B13C2 (space group R-3m) | rSCAN | DOS within ~0.4 eV of EF: 0.197 states/eV per atom
hexagonal WN (tungsten mononitride) (space group P63mc) | r2SCAN+rVV10 | DOS within ~0.4 eV of EF: 0.630 states/eV per atom